Computed values

| Formula | Space group | System | Method | Formation energy from the elements [eV/atom] | lab value |
|---|---|---|---|---|---|
| terbium titanium vanadium nitride TbTiVN4 | P4/nmm, #129 | - | r2SCAN | -1.3 | - |
| Ca2YP | P4/nmm | - | r2SCAN+rVV10 | -0.9 | - |
| HgZn2In4Se9 | P1 | - | r2SCAN+rVV10 | -0.7 | - |
| barium silver zinc oxide BaAgZnO3 | Cmcm, #63 | - | r2SCAN | -1.6 | - |
| Ge | I41/a | - | r2SCAN | 0.2 | - |
| copper selenide Cu2Se3 | P-3m1, #164 | no spin | r2SCAN+rVV10 | -0.1 | - |
| Rb2PbCl6 | Fm-3m | - | HSEsol | -1.4 | formation enthalpy -1293 kJ/mol (single crystal, 298 K) |
| Sc8Ti10N21 | C2/m | - | r2SCAN | -1.9 | - |
| Ta7Bi intermetallic | Pm-3, #200 | - | r2SCAN | 0.1 | - |
| CoNbN2 | P63mc | - | r2SCAN | -0.6 | - |
| barium lanthanum niobium oxide BaLaNbO5 | P21/c, #14 | - | r2SCAN | -3.4 | - |
| cobalt nickel hydride Co6Ni6H5 | P-3m1, #164 | - | r2SCAN | 0.0 | - |